Simulation summary

## Mo$_{0.5}$W$_{0.5}$S$_2$/BiBrTe vdW heterojunction
r2SCAN+rVV10 results
binding energy: 14.2 meV/Å²
spacing: 3.55 Å
interface dipole: 0.0475 eV